DFT results

low-density amorphous structure of InGaZnO4 at 4.75 grams per cubic centimetre, O atom (bonded to 2 In and 1 Ga at 1.90 to 2.20 Å), quenched structure 8, no defects; r²SCAN (remark: such values missed their lab check; a learned potential made the glass); nuclear quadrupole coupling constant C_Q of ¹⁷O 5.26 MHz; quadrupolar asymmetry 0.66